Calculations on V$_3$Nb$_2$Cr$_2$ (C2/m, no. 12) with PBEsol yield a density of states within about 0.4 eV of the Fermi level of 1.172 states/eV per atom and a highest zone-centre vibration of the computed cell of 300.2 cm⁻¹.

With PBEsol, we obtain for a neutral vacant Ni site ($\mathrm{Va_{Ni}}$) (site 2 of 3) in CoPt$_6$Ni$_5$ (P4/mmm, no. 123) (48-atom simulation cell, with respect to the elemental phases) a defect formation energy of 1.39 eV.

With PBEsol, we obtain for the (001) surface of Co8Cu (I4/mmm) (7.0 Å film) a net moment of 1.52 μB/atom.

With r2SCAN+SOC, we obtain for La5CS4 (I4/m) (remark: doubtful: it includes the strain energy of another functional's geometry) an energy of formation of -2.04 eV/atom.

With r2SCAN+rVV10+SOC, we obtain for N on the S site ($\mathrm{N_{S}}$) (site 2 of 3) in NbW$_2$S$_3$Te$_3$ (Cm, no. 8) (1 out of 9) (remark: doubtful: it includes the strain energy of another functional's geometry) a substitution energy of 1.51 eV.

Calculations on a laurionite-type HPbOI(010) slab (t$_{film}$ = 4.2 Å) with HSE06 yield a theoretical smallest direct gap of 3.401 eV.

With HSE06, we obtain for a Pt$_2$Ni$_5$Ga$_2$(110) slab (C2/m, no. 12) (t$_{film}$ = 6.8 Å) a density of states within about 0.2 eV of the Fermi level of 0.625 states/eV per atom.

With r2SCAN, we obtain for S on the Se site ($\mathrm{S_{Se}}$) in ordered YTe$_{0.5}$Se$_{0.5}$ (P6$_3$/mmc, no. 194) (1 out of 8) a substitution energy of -0.56 eV.

With r2SCAN, we obtain for a ZrV$_4$Ru$_5$(110) slab (P4/mmm, no. 123) (t$_{film}$ = 8.4 Å) a density of states within about 0.2 eV of the Fermi level of 0.858 states/eV per atom.

Calculations on a (11-20) film of BaSrCu2Si2 (about 8 Å thick, with Ca for the outermost Ba) with AM05 yield a work function of 3.19 eV.

Calculations on Hf$_3$TaS$_2$Te$_5$Se (Pm, no. 6) with r2SCAN+D3(BJ) yield a mean distance from Hf to its nearest neighbour of 2.532 Å.

With r2SCAN, we obtain for N substituting for O (4-fold site) in BaCoSe2O8 (R-3) (1 in 24) a lattice constant a of 4.995 Å, a lattice constant c of 23.03 Å, a mean distance from the doped site to its nearest neighbour of 1.654 Å and a change in volume per atom of 0.883 %.

With r2SCAN, we obtain for ordered ZrSiTe$_{0.5}$Se$_{0.25}$S$_{0.25}$ (I4mm, no. 107) a volume of 20.5 Å³/atom.

With r2SCAN, we obtain for a neutral Bi-on-W antisite ($\mathrm{Bi_{W}}$) in Bi$_2$WO$_6$ (P4$_2$/mnm, no. 136) (36-atom simulation cell, with respect to the elemental phases) a defect formation energy of 6.39 eV.

With SevenNet-0 (machine-learned potential), we obtain for Sr$_2$CaLaNi$_8$ (R3m, no. 160) a bulk modulus of 89 GPa.

With LDA, we obtain for an Y$_3$AsS$_2$(11-20) slab (P-3m1, no. 164) (t$_{film}$ = 3.9 Å) a theoretical band gap of 0.00 eV.